First-principles data

Crystal; Space group; Case; Theory; Remark; Result
gas-phase ligand-exchange reaction TiHCl3 + AlH3 → TiH2Cl2 + AlH2Cl; -; -; collision-limit rate theory on ωB97M-V//ωB97X-D3(BJ); "not checked against measurements; no saddle was found, and the real rate may be far lower"; "log10 of an upper bound on the reaction probability per collision (100 °C, high-pressure limit) -2.6; log10 of an upper bound on the reaction probability per collision (200 °C, high-pressure limit) -1.8; log10 of an upper bound on the reaction probability per collision (300 °C, high-pressure limit) -1.3; log10 of an upper bound on the reaction probability per collision (400 °C, high-pressure limit) -1.0"
Cu; Fm-3m, cubic; niobium atoms randomly occupying copper lattice sites, 12.0 per 100 lattice sites; PBEsol; -; "typical distance from Nb to the nearest Nb 2.66 Å; typical distance from Nb to the nearest Cu 2.59 Å; typical distance from Cu to the nearest Cu 2.48 Å"
In–O bond cleavage in InF2(H2O)-OIn(OH)2(H2O) (a cluster model of In2O3) by HCl in aqueous solution; -; 3 further explicit waters, etchant at 1 mol/L, its parts already together, a path on which the metal first binds the new group; ωB97M-V/SMD//B3LYP-D4; "this method missed its lab check; includes the metal's uptake of water; the metal may hold too few waters; forms with a further bridge, which can be much lower, were left out"; "Gibbs energy of the first transition state relative to the separated reactants (In-Cl forms, 25 °C) -91.6 kJ/mol; Gibbs energy of the intermediate relative to the separated reactants (with the bond whole and a new group other than water on the metal, 25 °C) -138.1 kJ/mol; Gibbs energy of the second transition state relative to the separated reactants (In-O breaks, 25 °C) -99.2 kJ/mol; Gibbs energy of the product complex relative to the separated reactants (25 °C) -110.7 kJ/mol"
dangling bond on a Ga atom back-bonded to two Sb and one O, near the interface between Al2O3 and GaSb(001) terminated by Ga; -; 0.2 Å into the GaSb from interface 1, the upper cation-terminated (001) face of GaSb against Al2O3, total charge 0, reaction: Ga• + H2O → Ga-OH + H; r²SCAN+rVV10; "one path at one site in one model; the released atom ends up bonded, not free; the reactants have a lower arrangement; not checked against measurements"; energy of the initial state relative to the neutral dangling bond alone and H2O in the gas -0.14 eV
transition state in the aqueous cleavage of the Ge-Ge bond of GeH3-GeH3 (a cluster model of germanium) by acid hydrolysis with H3O⁺; -; "3 further explicit waters, etchant at 1 mol/L, direct path with no adduct; at this point: Ge-O forms, Ge-Ge breaks and 2 H transfers"; B3LYP-D4/C-PCM; -; "Ge-Ge distance (bond to the leaving group) 2.974 Å; magnitude of the imaginary frequency 1324 cm-1; Ge-O distance (forming bond) 2.076 Å; angle between the forming bond and the bond to the leaving group 170 degrees"
amorphous indium zinc oxide with an atomic In:Zn ratio of 1:3; -; "In atom (bonded to 5 O; to 6 O without the defect; 2.66 Å from the defect) at interstitial H (charge -1; as a hydroxyl; nearest metals Zn at 2.5 Å, In at 2.5 Å, Zn at 2.6 Å, In at 2.7 Å and Zn at 2.7 Å)"; r2SCAN; "not checked against measurements; a learned potential made the glass; it may ionize in a larger cell; metals trap two of the electrons, and in HSE06 such forms are almost never as stable as charge +1; without the cell's charged background, about 0.2 eV higher per unit of positive charge; with the core hole its sign may differ"; "initial-state In 1s binding-energy shift (relative to its element's mean in the defect-free film) 0.20 eV; initial-state In 1s binding-energy shift (relative to the same atom without the defect) 0.21 eV"
α-quartz O2Si; -; F-C pair (F_O–C_Si), net spin 1 μB at charge 0 and 0 μB at charge -1, in a metastable form at charge -1; DD-r²SCAN; it has rearranged away from the named sites; "transition level above valence band (0/-1) 8.43 eV; transition level below conduction band (0/-1) 2.15 eV"
rhombohedral perovskite AlLaO3; -; vacancy-Hf pair (V_La–Hf_Al), charge -2; r2SCAN; -; "Bader charge of O (one atom 1.7 Å from the defect's centre) -1.43 e; Bader charge of O (one atom 1.8 Å from the defect's centre) -1.44 e; Bader charge of O (one atom 2.0 Å from the defect's centre) -1.44 e; Bader charge of O (one atom 3.1 Å from the defect's centre) -1.56 e; Bader charge of O (mean over 2 atoms 3.2 Å from the defect's centre, the lower in value of 2 sorts there) -1.55 e; Bader charge of O (one atom 3.2 Å from the defect's centre, the higher in value of 2 sorts there) -1.47 e"
bare tetragonal SrTiO3(001), SrO-ended; -; ordered monolayer of the phosphonic acid C12H27O3P (R-PO(OH)2 → RPO3H* + H*, R = dodecyl, H* on a surface anion); optB88-vdW on rev-vdW-DF2 geometries; "this kind of calculation missed its lab check; at one density or more, protons moved, so the layer isn't quite the equation's product; at one density or more, includes a rearrangement of the surface"; packing density with the lowest energy per molecule (out of 2.2, 3.3 and 4.95) 2.20 molecules/nm²
gas-phase ligand-exchange reaction RhCl3 + GeH4 → RhHCl2 + GeH3Cl; -; -; transition-state theory with Eckart tunneling on PBE0-D3(BJ)//ωB97X-D3(BJ); "not checked against measurements; in ωB97M-V at 300 °C it's limited by collisions, so only an upper bound; a ground state's spin is unsure; needs a change of spin, so may be far slower; another path, which needs no crossing of spins, may set the rate; overstated, as the saddle lies below the reactants"; "log10 of the rate constant in cm³ molecule⁻¹ s⁻¹ (100 °C, triplet path, high-pressure limit) -9.5; log10 of the rate constant in cm³ molecule⁻¹ s⁻¹ (200 °C, triplet path, high-pressure limit) -9.5; log10 of the rate constant in cm³ molecule⁻¹ s⁻¹ (300 °C, triplet path, high-pressure limit) -9.4; log10 of the rate constant in cm³ molecule⁻¹ s⁻¹ (400 °C, triplet path, high-pressure limit) -9.4"
[Zn(C2H3O2)2(H2O)4](aq) + C2H3O2⁻(aq) ⇌ [Zn(C2H3O2)3(H2O)3]⁻(aq) + H2O; -; ligand, in any protonation state: acetate; LC-ωPBE-D3(BJ)/SMD//B3LYP-D4 with no outer waters; "the same calculation in ωB97M-V/SMD missed its lab check; the method's mean absolute error on like measurements is 10.4 log units"; log10 of the binding constant at 25 °C 3.1
HfSiO4; I41/amd; interstitial Fe, in the lowest form on its migration path; HSE06; not checked against measurements; relaxation volume (charge 0) 7.7 Å³